According to PBE, the (11-20) surface of ZnHgSTe (space group R3m) (8.6 Å film) has an E_surf of 0.17 J/m^2.

According to WC, the (110) surface of Ni3Ga4 (space group C2/m) (10.9 Å film) (remark: doubtful: it includes the strain energy of another functional's geometry) has an E_surf of 1.35 J/m^2.